Computed values

- Ti2Ru2Si (No. 166): r²SCAN cell volume per atom 14.0 A^3/atom